Calculated properties

r²SCAN run on Ga2Ta3N2 (#187) finished: shear modulus = 130 GPa, Young modulus = 325 GPa
DD-r2SCANH with spin-orbit coupling run on MgSn(BO3)2 (R-3) finished: DD-r2SCANH minimum direct gap minus fundamental gap = 0.09 eV
r2SCAN+U run on MoCrO4 (#109) finished: maximum on-site magnetic moment = 2.42 μ_B, magnetization = 0.73 T, energy of the lowest non-ferromagnetic order relative to the ferromagnetic state = 18.2 meV per magnetic atom
r²SCAN run on Zr2Al2P2F7 (#139) finished: magnetic moment = 0.00 μB/atom
r2SCANh run on Al7TlZn8As8S8 (#160) finished: bandgap calculated with spin–orbit coupling (SOC) = 1.76 eV, density ρ = 4.25 g/cm3, energy above the convex hull of competing phases = 31 meV per atom
r²SCAN run on CsHf4N5 (R-3m) finished: shear modulus = 96 GPa, Young modulus = 242 GPa
r2SCAN+rVV10 run on HgBa3Na2Po2Te2 (#166) finished: magnetic moment = 0.00 μB/atom
r2SCAN+rVV10 run on Hg4CdTe5 (I-4) finished: formation energy per atom = -0.23 eV atom⁻¹
GGA-PBEsol run on SbAs3O6 (#19) finished: magnetic moment = 0.00 μB/atom
r²SCAN run on Ni2Lu2I (#194) finished: density ρ = 8.90 g/cm3, energy above the convex hull of competing phases = 82 meV per atom, cohesive energy E_c = 4.51 eV atom⁻¹, total DOS at the Fermi energy = 0.74 per eV per atom
r²SCAN run on AlPt4Ge2Si (#4) finished: shear modulus = 72 GPa, Young modulus = 190 GPa
r²SCAN run on GdBiV5O18P (#1) (remark: the magnetic order is undecided) finished: magnetic moment = 0.27 μB/atom